* CaBiO2I (space group I4mm): MACE-MPA-0 (machine-learned potential) average volume per atom 22.2 Å^3/atom